First-principles data

* Mn2AgAl3 (P4/mmm, no. 123), -3% uniaxial strain along [001]: PBEsol a-axis lattice constant 2.804 Å, c-axis length 10.37 Å, D_calc 6.080 g cm⁻³, average nearest-neighbor distance 2.578 Å, minimum distance from Mn to its nearest neighbors 2.527 Å, distance from manganese to the furthest atom in its first coordination sphere 2.804 Å
* CTe2 (Pa-3, no. 205): rVV10 (remark: doubtful: the result may have an error that comes from the set-up or the analysis) electron effective mass m* 1.26 m_0
* NbRuCoTi (F-43m, no. 216): WC (remark: not the ground state) DOS near EF (about ±0.2 eV) 0.722 states/eV per atom, mean Fermi speed 3.205 10⁵ m/s, degree of spin polarisation around EF 27.99 %, maximum spin magnetic moment on a single atom 1.215 μB
* MnCoPd2 (C2/m, no. 12): PET-OMat-S (machine-learned potential) lowest ω_opt(Γ) (< 0 if imaginary) 94.35 cm^-1